Y2Ag in P-62m, at p = 1 GPa; SCAN+rVV10; mean density of states in a window of roughly ±0.2 eV centred on E_F 0.651 states/eV per atom